DFT-r2SCAN run on Ru substituting for W at the coincidence interface of tetragonal WSi2(110) with Ti-terminated TiN(111), solute on the most compressed W site, one per 0.71 nm², 4:9 cell match, 0.2° rotation, TiN strain 1.2% and 0.4% (remark: not checked against measurements; an idealized interface, with no sites tried inside the TiN) finished: energy of the segregated solute minus that of the solute on a substitutional site in bulk WSi2 = -0.27 eV
DFT-r2SCAN run on substitutional Ru on W sites at the (114)[1-10] symmetric tilt grain boundary of C11b-WSi2, W-site substitution at the site of greatest compression, GB area per solute 0.82 nm² (remark: not checked against measurements) finished: energy of the segregated solute minus that of the solute on a substitutional site in bulk WSi2 = -0.29 eV